r²SCAN+rVV10 predicts that a-La₂O₃–TiO₂–SiO₂ (42.9 mol% La₂O₃, 50 mol% TiO₂, 7.1 mol% SiO₂) (remark: a learned potential made the glass) has a clamped-ion relative permittivity of 4.33 and an ε(0) of 24.0.
r²SCAN+rVV10 predicts that amorphous Ge34Ga24Se42 (remark: a learned potential made the glass) has a clamped-ion relative permittivity of 11.8 and an ε(0) of 17.9.
r²SCAN+rVV10 predicts that a-HfO₂–Ta₂O₅ (72.6 mol% HfO₂, 27.4 mol% Ta₂O₅) (remark: a learned potential made the glass) has a clamped-ion relative permittivity of 4.29 and an ε(0) of 17.6.